Computed values

crystal, symmetry, system, method, remark, result
wurtzite-stannite MgCu2SiSe4, -, -2.4% uniaxial strain along [010], PBEsol, -, strain energy 2.524 meV per atom; uniaxial stress σ (positive in tension) -1.542 GPa
cubic C1 Mn3 Zn1, Pm-3m, "+2.4% biaxial strain in the (110) plane, other dimensions held", HSE06, doubtful, strain energy 13.10 meV per atom
orthorhombic Al2 B3 N5, Imm2, +2% biaxial strain in the (001) plane, PBEsol, -, strain energy 9.220 meV per atom; mean biaxial stress (tension positive) 9.720 GPa
rhombohedral In2 S3 Sb2 Se3, R3m, "+2% biaxial strain in the (0001) plane, other dimensions held", PET-OMat-S+D3(BJ) (machine-learned potential), -, strain energy 7.363 meV per atom; mean biaxial stress (tension positive) 2.340 GPa
rhombohedral As1 In2 P1, R3m, "+3% biaxial strain in the (0001) plane, other dimensions held", GFN1-xTB (tight binding), -, strain energy 19.41 meV per atom; mean biaxial stress (tension positive) 3.557 GPa
tetragonal Ge1 Si2, I-4m2, -1.2% uniaxial strain along [001], PBEsol, -, strain energy 1.038 meV per atom; uniaxial stress σ (positive in tension) -1.311 GPa
FeSi-type RuGe, -, +2.25% biaxial strain in the (111) plane, PET-OMat-S (machine-learned potential), -, strain energy 14.16 meV per atom; mean biaxial stress (tension positive) 6.696 GPa
CuAl, Pm-3m, +1.6% biaxial strain in the (001) plane, LDA, doubtful, strain energy -4.472 meV per atom
wurtzite GaN, -, +4.5% shear strain between [1-100] and [11-20], r²SCAN, -, strain energy 8.271 meV per atom; τ 5.179 GPa
trigonal Al1 As3 Ga1 In1, P3m1, -1.5% uniaxial strain along [0001], r2SCAN+D3(BJ), -, strain energy 2.278 meV per atom; uniaxial stress σ (positive in tension) -1.931 GPa
orthorhombic Al1 In1 N2, Pmn21, +1.6% uniaxial strain along [010], PBEsol, -, strain energy 2.268 meV per atom; uniaxial stress σ (positive in tension) 3.737 GPa
SnCdTe2, P3m1, -1.5% biaxial strain in the (0001) plane, LDA, -, strain energy 2.745 meV per atom; mean biaxial stress (tension positive) -0.812 GPa
tetragonal Cl5 Cs4 Tl1, I4, -1.2% uniaxial strain along [100], SevenNet-l3i5+D3(BJ) (machine-learned potential), -, strain energy 0.258 meV per atom; uniaxial stress σ (positive in tension) -0.173 GPa
zinc-blende ZnSe, -, +0.75% uniaxial strain along [110], mBEEF, -, strain energy -1.299 meV per atom; uniaxial stress σ (positive in tension) 0.050 GPa
hexagonal Ag5 Sr1, P6/mmm, "+3% biaxial strain in the (11-20) plane, other dimensions held", CHGNet 0.3.0 (machine-learned potential), -, strain energy 12.18 meV per atom; mean biaxial stress (tension positive) 2.680 GPa
HfAl2Mn3, P4/mmm, +5.4% shear strain between [100] and [001], MACE-MPA-0 (machine-learned potential), -, strain energy 11.91 meV per atom; τ 4.929 GPa
rhombohedral Hg1 Mg1 O2, R-3m, "+2% uniaxial strain along [1-100], other dimensions held", MACE-MPA-0 (machine-learned potential), -, strain energy 2.199 meV per atom; uniaxial stress σ (positive in tension) 2.506 GPa
Ge2Sn4Se5Te, P3m1, -1% biaxial strain in the (11-20) plane, PBEsol, -, strain energy 1.501 meV per atom; mean biaxial stress (tension positive) -0.983 GPa
delafossite AgInO2, -, "+2.4% uniaxial strain along [1-100], other dimensions held", rMS-RPBEl, -, strain energy 3.504 meV per atom; uniaxial stress σ (positive in tension) 3.481 GPa
B1 CaO, -, +5.4% shear strain between [110] and [001], rigid-ion Morse (force field), -, strain energy 5.648 meV per atom; τ 2.467 GPa
delafossite ScCuO2, R-3m, -0.8% uniaxial strain along [1-100], r2SCAN+D3(BJ)-ATM, -, strain energy 0.479 meV per atom; uniaxial stress σ (positive in tension) -1.520 GPa
tetragonal Ag1 Li1 O4 Sr2, P4/mmm, -1.5% uniaxial strain along [001], r2SCAN+rVV10, -, strain energy 1.609 meV per atom; uniaxial stress σ (positive in tension) -2.531 GPa
clinosafflorite (CoAs2), -, +1% uniaxial strain along [010], PET-OMat-S (machine-learned potential), -, strain energy 1.249 meV per atom; uniaxial stress σ (positive in tension) 2.578 GPa
tetragonal Pb1 Se2, I4/mcm, +1.5% uniaxial strain along [100], LDA, -, strain energy 0.673 meV per atom; uniaxial stress σ (positive in tension) 0.579 GPa
B3 AlAs, -, +1% biaxial strain in the (111) plane, PBEsol, -, strain energy 2.159 meV per atom; mean biaxial stress (tension positive) 1.533 GPa
tetragonal Ba1 Sr3 Zn2, P4mm, "+2% uniaxial strain along [001], other dimensions held", SevenNet-0 (machine-learned potential), -, strain energy 1.457 meV per atom; uniaxial stress σ (positive in tension) 0.642 GPa
tetragonal Cu1 Pt4, I4/m, "+1.6% biaxial strain in the (001) plane, other dimensions held", PET-MAD-S 1.6 (machine-learned potential), -, strain energy 10.58 meV per atom; mean biaxial stress (tension positive) 6.902 GPa
monoclinic Cu1 H2 K1, C2/m, +1% uniaxial strain along [001], r²SCAN, -, strain energy 0.180 meV per atom; uniaxial stress σ (positive in tension) 0.379 GPa
Na2LaBiS4, P2/m, +1.5% uniaxial strain along [100], r²SCAN, -, strain energy 0.839 meV per atom; uniaxial stress σ (positive in tension) 0.717 GPa
hexagonal Ag5 Sn1, P-62m, +1% biaxial strain in the (0001) plane, PET-OMat-S (machine-learned potential), -, strain energy 1.390 meV per atom; mean biaxial stress (tension positive) 1.154 GPa
tetragonal Ga2 S2 Te1, I41md, "+1.5% biaxial strain in the (110) plane, other dimensions held", r²SCAN, -, strain energy 2.500 meV per atom; mean biaxial stress (tension positive) 0.997 GPa
monoclinic F1 Se1 Zn1, C2, "+2.4% biaxial strain in the (001) plane, other dimensions held", MACE-MPA-0+D3(BJ) (machine-learned potential), -, strain energy 3.913 meV per atom; mean biaxial stress (tension positive) 1.221 GPa